Calculated properties

Crystal & Symmetry & Case & Theory & Remark & Result \\
\hline
monoclinic Cs$_{2}$Co$_{3}$S$_{4}$ & C2/m & potassium-for-cesium substitution (K$_{Cs}$), sublattice concentration 1/8 & r²SCAN+rVV10 & - & net spin moment of the cell 36 μB; largest spin moment on one atom 2.498 μB \\
triclinic H$_{2}$CuFe$_{2}$As$_{2}$O$_{10}$ & P$\bar{1}$ & neutral copper self-interstitial (Cu$_{i}$), cell size N$_{atoms}$ = 34 & r²SCAN & not the ground state & net spin moment of the cell 21 μB; largest spin moment on one atom 3.976 μB \\
orthorhombic Ca$_{3}$VN$_{3}$ & Cmcm & cadmium-for-vanadium substitution (Cd$_{V}$), sublattice concentration 1/4 & TASK & - & net spin moment of the cell 1 μB; largest spin moment on one atom 0.613 μB \\
Ba3Fe2InO9 & P-3m1 & neutral Fe vacancy, 30-atom cell & HSE06 & doubtful & net spin moment of the cell 8.286 μB \\